Calculated properties

Formula & Space group & Method & Remark & Result \\
\hline
Ga5As2Sb3 & I-4m2 & vdW-DF-cx & doubtful: it includes the strain energy of another functional's geometry & formation energy -0.17 eV/atom \\
TiReS$_{4}$ & P$\bar{3}$m1 & rev-vdW-DF2 & - & magnetic moment 0.05 μB/atom \\